DFT results

Formula; System; Theory; Remark; Result
InGaZnO4 in a low-density amorphous state at 5.24 g/cm³; "O atom (bonded to 1 In and 2 Ga; 3.46 Å from the defect) at interstitial H (charge +1; as a hydroxyl; nearest metals Ga at 2.5 Å, Zn at 2.7 Å, In at 2.9 Å, Ga at 3.0 Å and In at 3.0 Å)"; HSE06 on r2SCAN geometries; "such values missed their lab check; a learned potential made the glass"; oxygen-17 quadrupolar coupling C_Q 5.95 MHz
non-crystalline SiO2 with 4.1 surface OH groups per square nanometer; "reaction O-[C4H12NSi]* + HfCl4 → O-HfCl3* + [C4H12NSi]Cl at a full inhibitor layer of bis(dimethylamino)dimethylsilane (bound by SiMe2(NMe2)2 + H* → SiC4H12N* + C2H7N; 2.1 per nm²), less one molecule per cell,, 1.45 nm² supercell"; optB88-vdW//r2SCAN+rVV10; "not checked against measurements; one patch of a glass that a learned potential made; the reference layer relaxed to a lower form; the slab has a lower form"; "TS energy relative to separated reactants 0.54 eV; Ea from the adsorbed state 1.61 eV; ΔE_rxn (separated reactants → adsorbed products) -0.35 eV; net reaction energy with reactants and products at infinite separation 0.09 eV"